crystal; method; remark; segregation energy referenced to the identical defect in bulk CoSi2 (negative values favor segregation) [eV]
diffusion of the pair of substitutional P and a vacancy on Co sites along the Σ5 (310)[001] symmetric tilt grain boundary in fluorite CoSi2; PBEsol; "not checked against measurements; the defect's lowest form includes an antisite, and might come apart"; -2.48